vdW-DF2 predicts that the (010) Ti$_6$WAl$_5$ surface (space group Cmmm) (thickness t = 6.2 Å) has an average DOS within approximately ±0.2 eV of the Fermi level of 1.451 states/eV per atom. Stillinger-Weber (force field) gives ordered Cd$_{0.8}$Hg$_{0.2}$Se$_{0.4}$Te$_{0.6}$ (space group R3m) an elastic stiffness coefficient c$_{44}$ of 19.78 GPa, a ν (Hill average) of 0.297, a polycrystalline longitudinal elastic wave velocity v$_l$ of 3.460 km s⁻¹, a polycrystalline transverse sound velocity of 1.859 km s⁻¹ and a Debye characteristic temperature from elastic data of 196.0 K. WC gives the (10$\bar{1}$0) Zr$_2$V$_3$Pt surface (space group P6$_3$/mmc) (thickness t = 8.8 Å) a work function Φ of 3.06 eV. HSE06 predicts that Cl-site O (OCl) (3-fold site) in alpha-Y$_2$NCl$_3$ (1 in every 12 substituted) has a ΔE$_{sub}$ of 1.00 eV. PET-OMAD-S (machine-learned potential) gives Te-site B (BTe) in 1T-PdTe$_2$ (1 in every 18 substituted) a ΔE$_{sub}$ of 2.72 eV. HSE06 gives Bi$_5$As$_3$Se$_{12}$ (space group Pm) a ΔH$_f$ of -0.25 eV atom⁻¹. r2SCAN gives the (100) Ti$_5$Zn$_2$Al surface (space group I4/mmm) (thickness t = 5.9 Å) a calculated bandgap energy of 0.00 eV. PET-OMat-S (machine-learned potential) gives As-site Pb (PbAs) in Ti$_2$NiAs (space group P$\bar{1}$) (1 in every 8 substituted) a ΔE$_{sub}$ of 2.83 eV.